Computed values

DFT (r2SCAN) predicts that ordered Sn0.5Ge0.25Si0.25 (Cm) (remark: doubtful: it includes the strain energy of another functional's geometry) has an energy relative to the composition-weighted average of Ge3Si and Sn3Si in their R3m forms of 8.826 meV atom⁻¹.